DFT results

According to GGA-PBE, Mn₃SnN (R3̄m, #166) (at 16 GPa) has a mean density of states in a window of roughly ±0.4 eV centred on E_F of 0.831 states/eV per atom and a largest local magnetic moment (spin contribution) of 1.303 μ_B. Experiment gives Mn3SnN (T1 tetragonal (c/a > 1)) at ambient pressure an ordered moment of 3.5 μB (for Mn, Mn(III) site, approximate, preliminary data, neutron diffraction).
According to GGA-PBE, Pt₈In₂Sb (P4/mmm, #123) has a mean density of states in a window of roughly ±0.4 eV centred on E_F of 0.420 states/eV per atom.
According to PBE+D3(BJ), NbW₂MoSe₈ (Imm2, #44) (under biaxial strain of +2.25% in the (010) plane) (remark: doubtful) has a mean density of states in a window of roughly ±0.4 eV centred on E_F of 0.270 states/eV per atom.
At the GGA-PBE level, WRuIr2O8 (Cmmm) (-3% biaxial strain in the (100) plane) shows a mean density of states in a window of roughly ±0.4 eV centred on E_F of 0.397 states/eV per atom, a strain energy per atom of 41.12 meV per atom and an average in-plane normal stress (+ tensile, − compressive) of -20.45 GPa.
At the GGA-PBEsol level, Ge₂As₂Te₅ (P3m1, #156) shows a mean density of states in a window of roughly ±0.4 eV centred on E_F of 0.301 states/eV per atom.
At the GGA-PBE level, Mo₅Al₃ (I4/mcm, #140) shows a mean density of states in a window of roughly ±0.4 eV centred on E_F of 0.607 states/eV per atom.
According to r²SCAN, AuNiSn2 (P3m1) has a mean density of states in a window of roughly ±0.4 eV centred on E_F of 0.390 states/eV per atom.
At the RPBE level, AlMn (Pm3̄m, #221) (remark: not the ground state; doubtful) shows a mean density of states in a window of roughly ±0.4 eV centred on E_F of 1.388 states/eV per atom.
According to GGA-PBEsol, FeRu (R3̄m, #166) (remark: not the ground state) has a mean density of states in a window of roughly ±0.4 eV centred on E_F of 1.332 states/eV per atom, a spin polarization near the Fermi level of -2.90 % and a largest local magnetic moment (spin contribution) of 1.645 μ_B.
At the AM05 level, B2 MgAu shows a mean density of states in a window of roughly ±0.4 eV centred on E_F of 0.277 states/eV per atom.
According to GGA-PBEsol, InAuO (Cmme, #67) has a mean density of states in a window of roughly ±0.4 eV centred on E_F of 0.137 states/eV per atom.
According to r²SCAN, NbMoGe₂Si₂ (Pm, #6) (under biaxial strain of +1.5% in the (001) plane) has a mean density of states in a window of roughly ±0.4 eV centred on E_F of 0.327 states/eV per atom, a strain energy per atom of 7.281 meV per atom and an average in-plane normal stress (+ tensile, − compressive) of 4.983 GPa.
According to GFN1-xTB (tight binding), NbWMo₂S₈ (Pmm2, #25) (ε_[100] = +2.4%, uniaxial) has a mean density of states in a window of roughly ±0.4 eV centred on E_F of 0.390 states/eV per atom, a strain energy per atom of 4.396 meV per atom and an axial stress under uniaxial loading (tensile positive) of 3.127 GPa.
At the GGA-PBEsol level, Ti₂CoNiSi₂ (Amm2, #38) (under biaxial strain of -3% in the (010) plane) shows a mean density of states in a window of roughly ±0.4 eV centred on E_F of 0.713 states/eV per atom, a strain energy per atom of 26.44 meV per atom and an average in-plane normal stress (+ tensile, − compressive) of -11.48 GPa.
At the DFT-LDA level, AuAg₉In₂ (Cmmm, #65) (sheared by +2.25% between the [001] and [010] axes) shows a mean density of states in a window of roughly ±0.4 eV centred on E_F of 0.294 states/eV per atom.
According to GGA-PBEsol, RbAu₄In₆ (P6̄m2, #187) has a mean density of states in a window of roughly ±0.4 eV centred on E_F of 0.333 states/eV per atom.
At the SCAN level, ordered MoSe₀.₇₅Te₁.₂₅ (Pm, #6) shows a mean density of states in a window of roughly ±0.4 eV centred on E_F of 0.264 states/eV per atom.
According to r²SCAN, Cu₆FeGeS₈ (F4̄3m, #216) has a mean density of states in a window of roughly ±0.4 eV centred on E_F of 0.426 states/eV per atom, a spin polarization near the Fermi level of 28.78 % and a largest local magnetic moment (spin contribution) of 3.176 μ_B.
According to GGA-PBE, Ti₂Ni (Fd3̄m, #227) (remark: doubtful: the average over energy may be far from the value at the Fermi level itself, and can even change the other way) has a mean density of states in a window of roughly ±0.4 eV centred on E_F of 1.462 states/eV per atom.
At the r²SCAN level, ordered PdSe₀.₇₅S₁.₂₅ (R3, #146) (under biaxial strain of -1.6% in the (0001) plane) shows a mean density of states in a window of roughly ±0.4 eV centred on E_F of 0.563 states/eV per atom, a strain energy per atom of 4.127 meV per atom and an average in-plane normal stress (+ tensile, − compressive) of -2.232 GPa.
According to GGA-PBE, InAg7O4 (C2/m) (+1.5% biaxial strain in the (001) plane) (remark: doubtful: the average over energy may be far from the value at the Fermi level itself, and can even change the other way) has a mean density of states in a window of roughly ±0.4 eV centred on E_F of 0.089 states/eV per atom.
According to PBE+D3, Si₈C₇Ge (Pm, #6) has a mean density of states in a window of roughly ±0.4 eV centred on E_F of 0.076 states/eV per atom.
According to GGA-PBEsol, SrYCoO4 (Cmcm) (Amm2 order with 78% unlike pairs) has a mean density of states in a window of roughly ±0.4 eV centred on E_F of 0.373 states/eV per atom, a spin polarization near the Fermi level of -52.38 %, a largest local magnetic moment (spin contribution) of 0.761 μ_B and a configurational energy (I4mm ordering taken as zero) of 43.57 meV per atom.
At the GGA-PBE level, Zr₃AlC₂ MAX phase shows a mean density of states in a window of roughly ±0.4 eV centred on E_F of 0.296 states/eV per atom.
According to r²SCAN+rVV10, Ta2Mo2SSe7 (P3m1) has a mean density of states in a window of roughly ±0.4 eV centred on E_F of 0.333 states/eV per atom.
According to PW91, Si6CGe5 (P3m1) (at 4 GPa) has a mean density of states in a window of roughly ±0.4 eV centred on E_F of 0.084 states/eV per atom.
According to DFT-LDA, TaW₂MoS₈ (P3m1, #156) (ε_[11̄00] = -1.5%, uniaxial) has a mean density of states in a window of roughly ±0.4 eV centred on E_F of 0.166 states/eV per atom.
At the GGA-PBEsol level, hcp Ni (P6₃/mmc, #194) (alternating spin-up and spin-down (0001) planes) (remark: doubtful: the average over energy may be far from the value at the Fermi level itself, and can even change the other way) shows a mean density of states in a window of roughly ±0.4 eV centred on E_F of 2.198 states/eV per atom.
According to GGA-PBE, ordered W₀.₃₇₅Mo₀.₆₂₅N (P3̄m1, #164) (under biaxial strain of -3% in the (0001) plane) has a mean density of states in a window of roughly ±0.4 eV centred on E_F of 0.381 states/eV per atom.
According to GGA-PBE, NiCu₃Al₈ (C2, #5) has a mean density of states in a window of roughly ±0.4 eV centred on E_F of 0.370 states/eV per atom.
According to GGA-PBE, Nb₂WTiO₈ (Pm, #6) (under biaxial strain of +0.8% in the (001) plane) has a mean density of states in a window of roughly ±0.4 eV centred on E_F of 0.509 states/eV per atom and an average in-plane normal stress (+ tensile, − compressive) of 2.139 GPa.
At the GGA-PBEsol level, Si₈C₃Ge₅ (Pm, #6) (at 4 GPa) shows a mean density of states in a window of roughly ±0.4 eV centred on E_F of 0.167 states/eV per atom.